PBEsol ΔSCF on r²SCAN+rVV10 geometries predicts that a surface Zr atom (bonded to 6 O, and to N of the adsorbate; 1.3 Å below the adsorbate-free surface's top heavy atom) beside intact adsorbed SiH2(NEt2)2 on clean m-ZrO$_2$(-111) (coverage 0.75 per nm²) (remark: its lab check passed, but had no case like this; its calibration, in a metal, may not carry over; less sure for a transition metal in a compound) has a Zr 3d5/2 BE (vs. E$_{vac}$ of the adsorbate-free surface, one-point calibration to experiment) of 186.54 eV. r²SCAN+rVV10 predicts that the band of the rock of CH3 bonded to C (mixed with the bend of OH bonded to two Al; 5 modes per cell) at the reacting site after the step Ru(dmbd)(CO)3 → Ru(dmbd)(CO)2* + CO (dmbd = 2,3-dimethylbutadiene) on hydroxylated α-Al$_2$O$_3$(0001) (15.3 bridging OH/nm²) (1.4 nm² cell) (remark: such values missed their lab check in r2SCAN+rVV10; the product may have lower forms) has an intensity-weighted harmonic frequency ΣI_iω_i/ΣI_i of 1014 1/cm and an ω$_{harm}$ (D in place of H) of 794 1/cm. PBEsol on r²SCAN geometries predicts that the recoil ejection of N from the surface of initially bare Mo(100), then modified (added N: 10.1 per nm²) (kick along the outward normal to the N atom, which has 5 N-Mo bonds to the surface and is outermost, 0.79 nm² cell at 0 K) (remark: the same calculation in r2SCAN missed its lab check on differences between elements' cohesive energies) has an energy required to fully detach neutral N without re-optimisation of any atomic positions of 8.16 eV. HSE gives Mn in an interstitial position in zinc-blende Si$_{0.5}$Ge$_{0.5}$ (an ordered alloy, charge +1, spin 2, about C3v symmetry, nucleus: Si with 1 Mn at 2.40 Å and 4 Ge at 2.40 to 2.47 Å, 2.4 Å from the atom with the most spin) a spin density integrated over the atom's Voronoi cell of 0.011 electrons, a l = 0 projected spin population in the atom's PAW sphere of -0.008 electrons, an integrated p spin density inside the atomic PAW sphere of 0.004 electrons and a N$_d$↑ − N$_d$↓ in the atom's PAW sphere of -0.003 electrons. HSE06 ΔSCF on r²SCAN geometries predicts that a N-for-O substitution neighboring a Cl-for-O substitution in cuprite cuprous oxide (charge 0, atom: Cu with 1 O at 1.88 Å, 1 N at 1.89 Å, 5 Cu at 2.43 to 2.48 Å and 1 Cl at 2.80 Å, part of the defect) (remark: such values missed their lab check, which had only other elements) has an E$_B$(Cu 2p) − E$_B$(Cu 2p, perfect crystal) of 0.00 eV. r²SCAN+rVV10 on rev-vdW-DF2 geometries predicts that an ordered monolayer of the phosphonic acid C11H23O3P (R-PO(OH)2 → RPO3H* + ½ H2, R = undec-10-enyl) on bare Ag(111) surface (3.47 molecules per nm², 1 per cell) (remark: not checked against measurements) has a grafting energy per molecule from the vapour onto the ungrafted surface (favourable when negative) of -2.17 eV and a work function of the bare surface of 4.56 eV. PBEsol on HSE06 geometries predicts that B on Ga's site next to a vacancy of Ga in zinc-blende GaAs [F-43m] (charge -2, spin 1/2, about Cs symmetry, nucleus: As with 4 Ga at 2.45 to 2.48 Å, 3.97 Å from the atom with the most spin, mean of 2 alike) (remark: the isotropic part lacks core polarization; in a test radical the isotropic part was over 25% off the all-electron value) has an A$_{iso}$(⁷⁵As) of 19.8 MHz and a ⁷⁵As dipolar hyperfine coupling A$_{dip}$ (A∥ = A$_{iso}$ + 2A_dip) of 16.3 MHz. GGA-PBEsol predicts that interstitial C at the Σ3 (111)[1-10] symmetric tilt grain boundary in CsCl-type NiAl (one solute atom per 0.57 nm²) (remark: not checked against measurements; the fracture surfaces are metastable) has a ΔW$_{sep}$ per solute atom (Rice-Wang), solute at the most stable site of either fracture surface, negative for embrittlement of -0.67 eV. r²SCAN gives a Si dangling bond (backed by three Si, a model of the Pb1 centre) near the interface of SiO2 on Si(001) (model 3) (1.0 Å into the Si from interface 1, total charge -1, reaction: Si-H → H in one of that atom's back bonds) (remark: one path at one site in one model; a carrier stays in the bands, so the reacting atoms have another charge; only H's modes are counted, with one too many at the saddle; the same calculation in HSE06 missed its lab check) a zero-point energy correction to the forward activation energy, with hydrogen of -0.018 eV, a zero-point energy of the transition state minus that of the reactant state, with deuterium of -0.013 eV, a ZPE correction to the reverse activation energy (H) of -0.006 eV, a ZPE correction to the reverse activation energy (D) of -0.004 eV, a zero-point energy contribution to ΔE of reaction, with hydrogen of -0.012 eV and a zero-point vibrational energy (ZPVE) correction to the energy of reaction, deuterium case of -0.008 eV. GGA-PBEsol gives Bi diffusion along the coincidence interface of Rh(111) with Ti-terminated TiN(111) (matched at 16:13 surface cells, rotated by 13.9°, TiN strained by -0.4% and -0.4%) (remark: the same calculation in r2SCAN missed its lab check; an idealized interface) an activation energy for diffusion along [-101] (including any defect formation energy) of 3.28 eV, an activation energy for diffusion along [1-21] (including any defect formation energy) of 3.28 eV, an activation energy difference relative to bulk diffusion, along the easiest direction of -0.23 eV and a Q$_{gb}$,min − Q$_{bulk}$ + E$_{seg}$ of -0.66 eV. optB88-vdW on rev-vdW-DF2 geometries predicts that an ordered monolayer of the thiol C6H6S (R-SH → RS* + H*, R = phenyl, H* on a surface anion) on bare tetragonal SrTiO3(001), TiO2-ended (3.3 molecules per nm², 1 per cell) (remark: not checked against measurements) has a grafting energy per molecule from the vapour onto the ungrafted surface (favourable when negative) of -1.63 eV. HISS gives a Be-for-B substitution in h-boron nitride (net spin 1 μB at charge 0 and 0 μB at charge -1) (remark: such barriers missed their lab check, and real ones can be far lower) a Marcus hole-capture barrier, q = -1 of 0.12 eV. LAK on r²SCAN geometries predicts that α-Ga$_2$O$_3$ (R-3c) with a 3.12% Hf fraction on the Ga sublattice (1.3×10²¹ cm⁻³) (periodic array of neutral dopants, at the undoped r2SCAN lattice, no spin-orbit coupling) (remark: not checked against measurements) has a centroid of the Hf d resonance in the conduction band with respect to the VBM of 6.42 eV, an E$_{min}$ − E$_{VBM}$ for the Hf d level in the conduction band of 6.29 eV, an E$_{top}$ − E$_{VBM}$ for the Hf d level in the conduction band of 6.50 eV, a proportion of states occupied in the conduction-band Hf d level of 0.0 % and a Hf weight (Hf d level in CB) of 65 %. r²SCAN+rVV10 gives a Hf-for-Sb substitution in stibnite antimony trisulfide [No. 62] (on the 4c site with 5 S neighbours at a mean 2.70 Å) a hafnium Bader net charge at a total defect charge of +1 of 2.24 e and a hafnium Bader net charge at a total defect charge of -1 of 2.22 e. PBEsol ΔSCF on r²SCAN+rVV10 geometries gives an Al atom (bonded to 3 Cl, and to O of the surface) of intact adsorbed AlCl3 on bare monoclinic HfO2(-111) (coverage 0.76 per nm²) (remark: not checked against measurements) an Al 2p3/2 CLS relative to Al coordinated to 3 Cl in an isolated AlCl$_3$ molecule of -2.70 eV. r²SCAN+rVV10//rev-vdW-DF2 gives C/WSi$_2$(112) (adatom, Si-terminated tetragonal substrate, preadsorbed Si at 14.5 nm⁻²) (1.24 nm² cell) (remark: the same calculation in rev-vdW-DF2 missed its lab check on clean surfaces; the search may have missed a lower arrangement of the layer) a formation energy relative to CH$_4$(g) and H$_2$(g) of 0.86 eV.